Computed values

surface reaction MoO(CH3)Cl3_ads → MoOCl3_ads + CH3_ads over Mo(110) by harmonic transition-state theory on rev-vdW-DF2 (remark: this method missed its lab check on barriers; a lower path, on which other bonds change too, may exist; a reactant or product has no intact minimum) => log10(k_rev/s⁻¹) at 300 °C, per site at unit coverages -3.0
reaction Ru(PhEt)(chd)* → Ru(chd)* + PhEt* on Ru(10-15), PhEt: ethylbenzene, chd: 1,3-cyclohexadiene by harmonic transition-state theory on r2SCAN+rVV10//rev-vdW-DF2 (remark: the same calculation in rev-vdW-DF2 missed its lab check on barriers; the barrier may be too low, as DFT didn't follow the whole path) => log10(k_rev/s⁻¹) at 300 °C, per site at unit coverages 4.6, log10 of the reactive sticking coefficient at 300 °C 0.0
reaction Al(C2H5)3* + CuCl* → Al(C2H5)3Cl* + Cu* on the Al-terminated θ-CuAl2(001) surface by harmonic transition-state theory on optB88-vdW//rev-vdW-DF2 (remark: the same calculation in rev-vdW-DF2 missed its lab check on barriers; the surface itself rearranges; further bonds break past the saddle) => log10(k_rev/s⁻¹) at 300 °C, per site at unit coverages 7.5
scission of chain-like *C6 into *CCCC and *C2 on the Ni/Si-terminated (111) facet of NiSi, chain-C6: a chain of bare carbon atoms by harmonic transition-state theory on r2SCAN+rVV10//rev-vdW-DF2 (remark: the same calculation in rev-vdW-DF2 missed its lab check on barriers; the saddle has no imaginary mode on a rigid slab; the barrier may be too low, as DFT didn't follow the whole path) => log10(k_rev/s⁻¹) at 300 °C, per site at unit coverages -1.8
SiH2I2* dissociation to SiH2I* and I* on C54-phase TiSi2(131) with mixed Si/Ti termination (indexed with a < b < c) by harmonic transition-state theory on RPBE//rev-vdW-DF2 (remark: it probably has a faster way to split) => log10(k_rev/s⁻¹) at 300 °C, per site at unit coverages 1.5, log10 of the reactive sticking coefficient at 300 °C 0.0
the reaction Sc(cyclo[CCHCHCHCH])* → Sc* + cyclo[CCHCHCHCH]* on Al/Sc-terminated Al3Sc(111) precovered with 10.3 N per nm², 1.16 nm² cell by harmonic transition-state theory on rev-vdW-DF2 (remark: this method missed its lab check on clean surfaces' barriers; the surface itself rearranges; the barrier may be far too high, as the path may not begin at the reactant's lowest pose; the saddle has no imaginary mode on a rigid slab; the layer rearranges into a higher form than its reference, and a lower one may exist; may include a further rebuilding of the surface) => log10(k_rev/s⁻¹) at 300 °C, per site at unit coverages 1.4
surface reaction Ir(CH2CHCH2)(CO)3(ads) + O(ads) → Ir(CO)3(ads) + CH2CH(CH2)O(ads) on Ir(111) by harmonic transition-state theory on rev-vdW-DF2 (remark: this method missed its lab check on barriers; the saddle is only one stage's, and another may be higher; the barrier may be far too high, as the path may not begin at the reactant's lowest pose; DFT didn't follow the whole path) => log10(k_rev/s⁻¹) at 300 °C, per site at unit coverages -9.9
surface reaction TaH(ads) → Ta(ads) + H(ads) on Si-terminated TaSi2(10-12) by harmonic transition-state theory on r2SCAN+rVV10//rev-vdW-DF2 (remark: the same calculation in rev-vdW-DF2 missed its lab check on barriers) => log10(k_rev/s⁻¹) at 300 °C, per site at unit coverages 10.1
formation of Mo(NH)* and (CH3)3CNH* from Mo((CH3)3CNH)(NH)* on the Mo/N-terminated (001) facet of β-phase Mo2N by harmonic transition-state theory on RPBE//rev-vdW-DF2 (remark: the program warned about an electronic state; no saddle was found on the path) => log10(k_rev/s⁻¹) at 300 °C, per site at unit coverages 13.0
elementary step Mo(OH)Cl4* + * → MoOCl4* + H* on tetragonal MoSi2(112) with Si termination by harmonic transition-state theory on optB88-vdW//rev-vdW-DF2 (remark: the same calculation in rev-vdW-DF2 missed its lab check on barriers; the surface itself rearranges) => log10(k_rev/s⁻¹) at 300 °C, per site at unit coverages 2.2
dissociation step *Co(PF2)(PF3)2 → *Co(PF3)2 + *PF2 on the (110) facet of CoAl terminated by both Al and Co by harmonic transition-state theory on optB88-vdW//rev-vdW-DF2 (remark: the same calculation in rev-vdW-DF2 missed its lab check on barriers; no saddle, as the path falls straight to the products) => log10(k_rev/s⁻¹) at 300 °C, per site at unit coverages 8.1
elementary step CH3C* + * → CH2C* + H* on tetragonal WSi2(112) with Si termination by harmonic transition-state theory on RPBE//rev-vdW-DF2 (remark: the surface itself rearranges) => log10(k_rev/s⁻¹) at 300 °C, per site at unit coverages 4.5
surface reaction OH(ads) → H(ads) + O(ads) on Al-terminated Al3Ta(110) by harmonic transition-state theory on optB88-vdW//rev-vdW-DF2 (remark: the same calculation in rev-vdW-DF2 missed its lab check on barriers; a lower minimum than the products' lies just after the saddle) => log10(k_rev/s⁻¹) at 300 °C, per site at unit coverages 3.9
reaction Al(CH3CH(CH2)CH3)(N(CH3)2)* → Al(N(CH3)2)* + CH3CH(CH2)CH3* on Al-terminated Al3Ti(110) by harmonic transition-state theory on optB88-vdW//rev-vdW-DF2 (remark: the same calculation in rev-vdW-DF2 missed its lab check on barriers; a lower minimum than the products' lies just after the saddle) => log10(k_rev/s⁻¹) at 300 °C, per site at unit coverages 12.6